DFT results

Q: What does r2SCAN+rVV10 give for Ba-doped polar orthorhombic Hf0.5Zr0.5O2 (Pca2₁) with Ba on 3.12% of cation sites and charge-compensating vacancies on 1.56% of O sites (polar-phase (111) in-plane lattice, ε∥ = +2%, this phase in its lowest-energy epitaxial orientation, single quasirandom Zr16Hf15BaO63 supercell)?
A: The CN_eff(Ba) is 7.0, the average bond length lav of Ba is 2.611 Å, the CN_eff(Hf) is 6.6, the average bond length lav of Hf is 2.138 Å, the CN_eff(Zr) is 6.5 and the average bond length lav of Zr is 2.150 Å.